orthorhombic NaSbO2 in Pca2_1 was studied in DFT (PBE), where its V/N equals 20.8 Å³ per atom.

cubic MgCu4In in F-43m was studied in DFT (PBE), where its B0 equals 99 GPa.

Within r²SCAN+U, triclinic TiTaWO6 in P1 is found to have a site magnetic moment (max.) of 1.22 μ_B, a magnetic polarization J of 0.00 T and an E(lowest non-FM order) − E(FM) of -190 meV per magnetic atom.

cubic Laves phase CaNi2 was studied in DFT (PBE), where its magnetization M equals 0.00 μB/atom.